Simulation summary

At the r2SCAN + SOC level, KCr5Se8 (C2/m) shows a MAE/V of 0.025 MJ/m³, a magnetocrystalline anisotropy (MCA) of 0.0095 meV per magnetic atom and a spin part of the magnetisation of 0.57 T. According to r²SCAN, La2Zn4InGa3 (P-4m2) has a magnitude of the In quadrupole coupling constant of 247 MHz and a highest ν$_{NQR}$(In) of 41.2 MHz. According to r²SCAN, PbFeIO6 (P312) has a V/N of 14.1 Å3/atom. At the r²SCAN level, La$_{4}$C$_{2}$N$_{5}$ (C2/m, #12) shows a D(E$_{F}$) of 0.25 per eV per atom. At the r²SCAN level, TbNi9In2 (P4/mbm) shows an avg. Bader vol. (Tb) of 16.0 Å^3, an avg. Bader vol. (Ni) of 12.5 Å^3 and an avg. Bader vol. (In) of 16.1 Å^3. According to r²SCAN, Cm3NbO7 (Cmcm) has a ΔE$_{f}$ of -3.41 eV per atom. According to r2SCAN+rVV10, Cu$_{5}$Sn$_{2}$Te$_{7}$ (C2, #5) has a bulk modulus of 57 GPa. At the r²SCAN level, NiRuGaAl (F$\bar{4}$3m, #216) shows a Ga 4p PDOS per atom integrated over occupied states of 2.2, a band center ε_4p − E$_{F}$ of occupied Ga states of -4.79 eV, an Al 3p PDOS per atom integrated over occupied states of 2.1 and a band center ε_3p − E$_{F}$ of occupied Al states of -4.80 eV. At the r2SCAN+rVV10 level, Tl2PrPmS4 (P2/m) shows an electron density-of-states effective mass of 1.5 m0, a conduction band effective density of states N$_{c}$ at 300 K of 4.5e+19 cm^-3, an energy offset of the second conduction band from the first of 0.04 eV, an effective mass (holes) of 0.36 m0, a hole density-of-states effective mass of 0.37 m0 and an effective valence band density of states (300 K) of 5.6e+18 cm^-3. According to r²SCAN, SrMnRhGe$_{2}$ (I$\bar{4}$m2, #119) has a net magnetic moment μ of 0.00 μB per atom. According to r²SCAN, Hf$_{3}$RuGa$_{3}$ (Cmcm, #63) has an avg. Bader vol. (Hf) of 15.5 Å^3, an avg. Bader vol. (Ru) of 21.0 Å^3 and an avg. Bader vol. (Ga) of 18.4 Å^3. According to r²SCAN, pyrochlore Pm$_{2}$Hf$_{2}$O$_{7}$ has a ΔE$_{f}$ of -3.81 eV per atom. According to r²SCAN, Ti4Ga5Sn (P4/m) has a reflectivity at 450 nm of 49 %, a reflectivity at 550 nm of 50 %, a reflectivity at 633 nm of 50 % and a reflectivity at 650 nm of 51 %. At the r²SCAN level, Ba3Ir2NbO9 (P63/mmc) shows a nearest-neighbour Nb–O distance of 1.99 Å, a nearest-neighbour Ir–O distance of 2.04 Å and a nearest-neighbour Ba–O distance of 2.83 Å. At the r2SCAN+rVV10 level, K$_{2}$Zn$_{2}$MnTe$_{4}$ (C2/m, #12) shows a net magnetic moment μ of 0.00 μB per atom. At the r2SCAN+rVV10 level, NaBiGeS3 (P21/m) shows a b-axis electron effective mass of 0.19 m0, an electron mass 4° off the [101] direction of 0.72 m0 and an electron mass 22° off the [10$\bar{1}$] direction of 2.0 m0. At the r2SCAN+rVV10 level, C$_{15}$H$_{10}$BrFO$_{3}$S (P$\bar{1}$, #2) shows an electron density-of-states effective mass of 6.1 m0, a conduction band effective density of states N$_{c}$ at 300 K of 3.8e+20 cm^-3, an energy offset of the second conduction band from the first of 0.05 eV, an effective mass (holes) of 4.5 m0, a hole density-of-states effective mass of 6.4 m0 and an effective valence band density of states (300 K) of 4.1e+20 cm^-3. According to r²SCAN, AgNbTeO$_{6}$ (P$\bar{3}$1c, #163) has an average Bader charge of Ag of 0.80 e, an average Bader charge of Nb of 2.86 e, an average Bader charge of Te of 3.41 e and an average Bader charge of O of -1.18 e. According to r²SCAN, Sc5FeCu4 (P4/mmm) has an unscreened plasma frequency of 4.75 eV, a √⟨v_F²⟩ of 4.25 ×10⁵ m/s, a ρ·λ of 10.1 ×10⁻¹⁶ Ω m², a lowest plasma frequency ω$_{p}$ of 3.96 eV, a maximum plasma frequency of 5.10 eV and a ρ$_{0λ}$ along the best axis of 8.66 ×10⁻¹⁶ Ω m². At the r²SCAN level, the 119Sn Mössbauer spectrum of Cu6AuSn (P-6m2) shows a δ$_{IS}$ (Sn, rel. to CaSnO$_{3}$ or SnO$_{2}$) of 1.62 mm/s and a Mössbauer quadrupole splitting of tin of 0.01 mm/s. According to r2SCAN + SOC, Ca$_{2}$BeN$_{2}$ (I4/mmm, #139) has a SOC-induced valence-band spin splitting of 0.00 meV, a valence-band spin-splitting strength α$_{v}$ of 0.00 eV Å, a magnitude of the conduction-band spin splitting of 0.00 meV and a CB spin-splitting coefficient α of 0.00 eV Å. According to r²SCAN, Sc$_{5}$Co$_{2}$In$_{2}$Ga (P4/mbm, #127) has a D(E$_{F}$) of 0.57 per eV per atom. According to r²SCAN, TlRa$_{2}$LaCu$_{2}$O$_{7}$ (Pmm2, #25) has an E$_{hull}$ of 0.0 meV atom⁻¹, an E$_{coh}$ per atom of 4.79 eV per atom, a ρ of 8.44 g cm⁻³ and a ΔH$_{f}$ (incl. SOC) of -1.966 eV per atom. At the r2SCAN+rVV10 level, Y$_{6}$BiSe$_{5}$ (C2/m, #12) shows an interband contribution to ε$_{2}$ at 0.5 eV of 47, an interband contribution to ε$_{2}$ at 0.75 eV of 37, an interband contribution to ε$_{2}$ at 1 eV of 16, an interband contribution to ε$_{2}$ at 1.25 eV of 7.7, an interband contribution to ε$_{2}$ at 1.5 eV of 4.9 and an interband contribution to ε$_{2}$ at 2 eV of 2.9.